Computed values

Task: estimate the r2SCAN meta-GGA result for the (11-20) facet of SnInPd (P3m1, no. 156) (t_film = 8.6 Å) (remark: doubtful: it includes the strain energy of another functional's geometry).
Answer: E_surf 0.65 J m-2

Task: estimate the rev-vdW-DF2 result for Mo₂S₃Te (Cm, no. 8) (remark: doubtful: it includes the strain energy of another functional's geometry).
Answer: formation energy -0.84 eV/atom

Task: estimate the DFT-LDA result for ScVGe4 (F222) (remark: doubtful: it includes the strain energy of another functional's geometry).
Answer: formation energy -0.35 eV/atom

Q: What does PBE0@PBE give for a neutral S vacancy defect in CdBeSeS (Pmm2, no. 25) (32-atom simulation cell)?
A: The calculated largest energy gap near the Fermi level is 3.505 eV and the calculated gap between the highest occupied and lowest unoccupied levels is 3.505 eV.